With PBE, we obtain for Gd2CCl2 (P-3m1) a density of 5.24 g/cm³, an energy above competing phases of 8 meV/atom and a cohesive energy of 5.12 eV/atom.